Computed values

cubic titanium zinc carbide Ti3ZnC [Pm-3m, #221]
functional: PET-OMat-S (machine-learned potential)
longitudinal acoustic velocity (polycrystalline average): 7.484 km/s
aggregate shear-wave velocity VS: 4.547 km/s
θD^el: 613.6 K

tetragonal MgGeBi2 [I-42d, #122]
functional: SG4
ΔEf: 0.16 eV atom⁻¹

Z-phase CrTaN [P4/nmm, #129], biaxial ε∥ = +0.75%, (001) plane
functional: HSE
electronic density of states near the Fermi level (within about 0.2 eV): 0.278 states/eV per atom
strain energy Es: 3.294 meV per atom
average in-plane stress (tensile positive): 6.315 GPa

Hf3Pt2SSe9 [P3m1], on the lattice of Hf3Zr2SSe9
functional: rVV10
calculated bandgap: 0.42 eV

γ′-Co3Ti, +2.4% (110) biaxial strain, out-of-plane dimension fixed
functional: LAK
remark: doubtful
electronic density of states near the Fermi level (within about 0.2 eV): 0.620 states/eV per atom
average band velocity magnitude at EF: 2.992 10⁵ m/s
DOS spin polarization near EF: -81.52 %
maximum site-projected spin moment: 1.469 Bohr magnetons

tetragonal intermetallic TaNi2Al3 [P4/mmm, #123]
functional: GAM
atomic volume: 13.5 A^3/atom

hexagonal molybdenum tungsten nitride Mo3WN4 [P-6m2, #187], uniaxial strain ∥ [11-20]: -0.8%
functional: r²SCAN
atomic volume: 10.1 A^3/atom

tetragonal yttrium scandium gallium nitride YSc2Ga2N5 [I4/mmm, #139]
functional: SevenNet-0 (machine-learned potential)
lowest Γ-point phonon frequency excluding acoustic modes (imaginary reported as negative): -142.5 cm⁻¹

tetragonal SbTeO [I4/mmm, #139]
functional: SevenNet-0 (machine-learned potential)
remark: doubtful: it relaxed to a cell whose proportions differ from the given one's by over 8%
ΔEf: -0.65 eV atom⁻¹

Cu2ZnSnSeTe3 [Cm]
functional: HSE
atomic volume: 27.5 A^3/atom

Bi2Ti4O11 [C2/m], -0.5% uniaxial strain along [010]
functional: HSE
calculated bandgap: 3.58 eV
experiment: unstrained Bi2Ti4O11 (monoclinic, C2/c): optical gap = 3.24 eV (powder, UV-Vis diffuse reflectance)

hexagonal sodium iridium telluride NaIrTe2 [P63/mmc, #194], biaxial ε∥ = -0.75%, (0001) plane
functional: MS1
atomic volume: 25.6 A^3/atom